Simulation summary

## CoPtNi6Si8 (Pm, monoclinic)
LDA results
density of states within about 0.4 eV of the Fermi level: 0.283 states/eV per atom

## RuTiTaO6 (P4_2nm, tetragonal), -1.5% biaxial strain in the (001) plane, other dimensions held
BEEF-vdW results
density of states within about 0.4 eV of the Fermi level: 0.320 states/eV per atom
spin polarisation near the Fermi level: -68.43 %
largest spin moment on one atom: 0.771 μB

## AgInS (Ima2)
rev-vdW-DF2 results
remark: doubtful: it relaxed to a cell whose proportions differ from the given one's by over 8%
density of states within about 0.4 eV of the Fermi level: 0.244 states/eV per atom

## MnNi5Ga6 (Immm, orthorhombic), -1% biaxial strain in the (001) plane
GGA-PBEsol results
remark: not the ground state
density of states within about 0.4 eV of the Fermi level: 0.540 states/eV per atom
spin polarisation near the Fermi level: -1.26 %
largest spin moment on one atom: 1.574 μB
energy relative to the unstrained cell: 1.990 meV/atom
mean in-plane stress, positive in tension: -2.687 GPa

## Zr5Se8Te2 (P3m1), -3% biaxial strain in the (0001) plane
HSE06 results
density of states within about 0.4 eV of the Fermi level: 0.162 states/eV per atom

## TiPt4S3Se7 (P3m1, trigonal)
r²SCAN results
density of states within about 0.4 eV of the Fermi level: 0.173 states/eV per atom

## MnPtNi2N (P4/mmm, tetragonal), spins up-up-down
GGA-PBEsol results
density of states within about 0.4 eV of the Fermi level: 0.944 states/eV per atom
spin polarisation near the Fermi level: -1.34 %
largest spin moment on one atom: 3.039 μB
energy relative to the parallel start: -49.59 meV per Mn atom

## niobium mononitride (Cmcm, orthorhombic), on the lattice of MoN
MS0 results
density of states within about 0.4 eV of the Fermi level: 0.296 states/eV per atom

## Ni6Ag2Sn4BiSb (P1, triclinic)
HSE06 results
density of states within about 0.4 eV of the Fermi level: 0.335 states/eV per atom

## URuB4 (Cmmm, orthorhombic), +2% uniaxial strain along [001]
HSE06 results
density of states within about 0.4 eV of the Fermi level: 0.328 states/eV per atom

## CuPtCo2O4 (P2/c), at 2 GPa
TM results
density of states within about 0.4 eV of the Fermi level: 0.309 states/eV per atom

## Ru6Sn5P (Immm, orthorhombic)
r²SCAN results
density of states within about 0.4 eV of the Fermi level: 0.580 states/eV per atom